DFT results

crystal  space group  case  functional  energy of the first N K-edge peak below the conduction band minimum (BSE) [eV]  N K-edge linear dichroism [Mb]
GaAlN2  Pna21, orthorhombic  element: N, site: N2  BSE on r2SCAN  -1.2  1.55
BaHf4N6  Cmcm, orthorhombic  element: N, site: N4  BSE on r2SCAN  -1.2  0.59
NOF  P212121, orthorhombic  element: N  BSE on r2SCAN  8.3  17.31
SrP6N12H4  Cmce, orthorhombic  element: N  BSE on r2SCAN  0.1  2.58